Calculated properties

Q: What does DD-RSH-CAM give for Y on Ti's site in tetragonal BaTiO3 (P4mm) (remark: the perfect host is probably unstable at 0 K; the carriers may be the host's own; a charge may not be stable; this method missed its lab check)?
A: The maximum stable charge state, q_max is 1 e.

Task: estimate the r2SCAN with HSE06 band edges result for an Au interstitial (Auᵢ) in tetragonal MgF₂ (remark: a further charge may be stable; a lower state may be missing; the carriers may be the host's own; a charge may not be stable; the guest may have taken a host atom's site).
Answer: maximum stable charge state, q_max 3 e

Q: What does DD-RSH-CAM give for interstitial Pd in alpha-Ga2O3 (R-3c) (remark: a further charge may be stable; a lower state may be missing; the guest may have taken a host atom's site; this method missed its lab check)?
A: The maximum stable charge state, q_max is 4 e.

Task: estimate the r2SCAN with HSE06 band edges result for a H interstitial (Hᵢ) in ordered Ga₀.₈₇₅Al₀.₁₂₅As (No. 216) (atomically ordered alloy) (remark: a lower state may be missing).
Answer: maximum stable charge state, q_max 1 e and lowest stable charge state -1 e

Q: What does r2SCAN+rVV10 with HSE06 band edges give for a Cl interstitial (Clᵢ) in galena (PbS) (No. 225) (remark: a lower state may be missing; the guest may have taken a host atom's site; this method missed its lab check)?
A: The maximum stable charge state, q_max is 1 e.

Task: estimate the HSE result for F on As's site in luzonite Ga3AlAs4 (P-43m) (an ordered alloy).
Answer: maximum stable charge state, q_max 2 e

Task: estimate the r2SCAN with HSE06 band edges result for Bi replacing As (Bi_{As}) in ordered In₀.₂₅Al₀.₇₅As (No. 215) (atomically ordered alloy) (remark: a charge may not be stable).
Answer: maximum stable charge state, q_max 1 e and lowest stable charge state 0.00 e

Q: What does HSE give for a Ru interstitial (Ruᵢ) in ordered Ga₀.₅Al₀.₅Sb (No. 115) (atomically ordered alloy) (remark: a lower state may be missing; this method missed its lab check)?
A: The maximum stable charge state, q_max is 1 e and the lowest stable charge state is 0.00 e.

Q: What does r2SCAN+rVV10 with HSE06 band edges give for vanadium replacing Ge in alpha-GeSe (No. 62) (remark: a further charge may be stable; this method missed its lab check)?
A: The maximum stable charge state, q_max is 0.00 e.

Q: What does HSE give for vanadium replacing Al in ordered Ga₀.₇₅Al₀.₂₅P (No. 215) (atomically ordered alloy) (remark: this method missed its lab check)?
A: The maximum stable charge state, q_max is 0.00 e and the lowest stable charge state is -1 e.

Task: estimate the DD-RSH-CAM result for an As interstitial (Asᵢ) in rhombohedral Bi₂Se₃ (remark: a lower state may be missing; a further charge may be stable; a charge may not be stable; this method missed its lab check).
Answer: maximum stable charge state, q_max 3 e and lowest stable charge state -1 e

Q: What does HSE give for Be replacing Ti (Be_{Ti}) in Pb₂ZrTiO₆ (No. 160) (remark: a further charge may be stable)?
A: The maximum stable charge state, q_max is 0.00 e and the lowest stable charge state is -2 e.

Q: What does DD-RSH-CAM give for Mn replacing Al (Mn_{Al}) in ordered AlSb₀.₅As₀.₅ (No. 115) (atomically ordered alloy) (remark: this method missed its lab check)?
A: The maximum stable charge state, q_max is 0.00 e and the lowest stable charge state is -1 e.

Task: estimate the HSE result for Ca replacing Ga (Ca_{Ga}) in ordered Ga₀.₂₅Al₀.₇₅P (No. 215) (atomically ordered alloy) (remark: a further charge may be stable; not checked against measurements).
Answer: maximum stable charge state, q_max 0.00 e and lowest stable charge state -1 e

Task: estimate the HSE result for bismuth incorporated on the aluminum sublattice in monoclinic ordered Sc0.125Al0.875N (Cm) (ordered-alloy cell, site 2a, N coordination number 4, mean interatomic distance to these N atoms 1.91 Å).
Answer: maximum stable charge state, q_max 2 e and lowest stable charge state -2 e

Task: estimate the HSE result for Sb on Se's site in MgZn7Se8 (F-43m) (an ordered alloy, on the 16e site with 4 Zn neighbours at a mean 2.47 Å) (remark: a charge may not be stable; not checked against measurements).
Answer: maximum stable charge state, q_max 2 e

Task: estimate the r2SCAN with HSE06 band edges result for an Ag interstitial (Agᵢ) in ordered Mg₀.₂₅Zn₀.₇₅Se (No. 215) (atomically ordered alloy) (remark: a lower state may be missing).
Answer: maximum stable charge state, q_max 1 e and lowest stable charge state 0.00 e

Q: What does HSE give for Ni replacing Li (Ni_{Li}) in ferroelectric LiTaO₃ (No. 161) (remark: a further charge may be stable; this method missed its lab check)?
A: The maximum stable charge state, q_max is 3 e and the lowest stable charge state is -1 e.

Q: What does r2SCAN+rVV10 with HSE06 band edges give for Rh on Mo's site in 2H-MoSe2 (P63/mmc) (remark: a further charge may be stable)?
A: The maximum stable charge state, q_max is 1 e and the lowest stable charge state is -1 e.

Task: estimate the DD-RSH-CAM result for Cd on Al's site in MgAl2O4 spinel (Fd-3m) (remark: a lower state may be missing; a further charge may be stable; this method missed its lab check).
Answer: maximum stable charge state, q_max 1 e and lowest stable charge state -1 e

Q: What does r2SCAN+rVV10 with HSE06 band edges give for Sc replacing Sb (Sc_{Sb}) in orthorhombic Sb₂Se₃ (at the 4c position, 5 × Se at ⟨d⟩ = 2.84 Å) (remark: a charge may not be stable; a further charge may be stable)?
A: The maximum stable charge state, q_max is 2 e and the lowest stable charge state is 0.00 e.

Q: What does r2SCAN+rVV10 with HSE06 band edges give for I replacing Sb (I_{Sb}) in AlSb (No. 216) (remark: a further charge may be stable)?
A: The maximum stable charge state, q_max is 2 e and the lowest stable charge state is 0.00 e.

Q: What does HSE give for Pd on C's site in Si2CN4 (Aea2) (remark: the carriers may be the host's own; a charge may not be stable; a further charge may be stable)?
A: The maximum stable charge state, q_max is 2 e and the lowest stable charge state is -3 e.

Q: What does HSE give for a Pt interstitial (Ptᵢ) in hexagonal CdSe (remark: a lower state may be missing; a further charge may be stable; this method missed its lab check)?
A: The maximum stable charge state, q_max is 2 e and the lowest stable charge state is 0.00 e.

Task: estimate the HSE result for P replacing O (P_{O}) in bixbyite Dy₂O₃ (remark: a further charge may be stable; not checked against measurements).
Answer: maximum stable charge state, q_max 7 e

Task: estimate the HSE result for Ag on Pb's site in rock-salt PbSe (Fm-3m) (remark: this method missed its lab check).
Answer: maximum stable charge state, q_max 0.00 e and lowest stable charge state -1 e